DFT results

DFT (r2SCAN) run on Ca2PbO4 (space group Pbam) finished: rms displacement at 298 K (O, a) = 0.080 Å, rms displacement at 298 K (O, b) = 0.087 Å, rms displacement at 298 K (O, c) = 0.081 Å
DFT (r2SCAN) run on monoclinic RbLiF₂ (space group C2/c, No. 15) finished: formation energy = -3.0 eV/atom
DFT (r2SCAN) run on cubic RuTe₂ (space group Pa3̄, No. 205) finished: rms displacement along one axis (Ru, 0 K) = 3.1 pm, rms displacement along one axis (Ru, 300 K) = 5.6 pm, rms displacement along one axis (Te, 0 K) = 3.1 pm, rms displacement along one axis (Te, 300 K) = 6.0 pm
DFT (r2SCAN) run on trigonal CsK₂Sc(PO₄)₂ (space group P3̄m1, No. 164) finished: rms displacement at 298 K (Cs, c) = 0.102 Å, rms displacement at 298 K (Cs, perpendicular to c) = 0.123 Å, rms displacement at 298 K (K, c) = 0.161 Å, rms displacement at 298 K (K, perpendicular to c) = 0.105 Å, rms displacement at 298 K (Sc, c) = 0.087 Å, rms displacement at 298 K (Sc, perpendicular to c) = 0.067 Å
DFT (r2SCAN) run on hexagonal LaP₃O₉·3H₂O (space group P6̄, No. 174) finished: energy above hull = 32 meV/atom, cohesive energy = 4.87 eV/atom, density = 2.97 g/cm³
r2SCAN+rVV10 run on tetragonal Ga₂SbAs (space group I4̄2d, No. 122) finished: percent change of axes for 1 percent of volume (a) = 0.34, percent change of axes for 1 percent of volume (c) = 0.33
DFT (r2SCAN) run on zircon-type HoAsO₄, evaluated at temperature T = 600 K finished: median free path (heat carriers) = 24 nm, median speed (heat carriers) = 3.1 km/s, median lifetime (heat carriers) = 7.2 ps
DFT (r2SCAN) run on trigonal Sc₉Al₃N₂ (space group P3̄m1, No. 164) finished: mean phonon frequency (Sc) = 201 cm-1, mean phonon frequency (Al) = 229 cm-1, mean phonon frequency (N) = 449 cm-1
HSE06 with spin–orbit coupling run on cubic Mg₆GeO₈ (space group Fm3̄m, No. 225), electron carriers finished: Seebeck coefficient at 600 K (doping 1e+18 per cm³) = -455 μV/K, Seebeck coefficient at 600 K (doping 1e+19 per cm³) = -261 μV/K, Seebeck coefficient at 600 K (doping 1e+20 per cm³) = -97 μV/K
r2SCAN with spin–orbit coupling run on monoclinic AgHgPS₄ (space group Pc, No. 7), electron carriers finished: highest power factor over relaxation time (with a coefficient of at least 100 microvolt per K, 300 K) = 2.2 ×10¹⁰ W/(m K² s), highest power factor over relaxation time (with a coefficient of at least 100 microvolt per K, 600 K) = 6.0 ×10¹⁰ W/(m K² s), highest power factor over relaxation time (with a coefficient of at least 100 microvolt per K, 900 K) = 13 ×10¹⁰ W/(m K² s)
DFT (r2SCAN) run on orthorhombic YGe (space group Pnma, No. 62) finished: mean on site force constant (Y) = 118 N/m, mean on site force constant (Ge) = 104 N/m
DFT (r2SCAN) run on trigonal YScTeO₆ (space group P3̄1c, No. 163) finished: theoretical band gap = 4.2 eV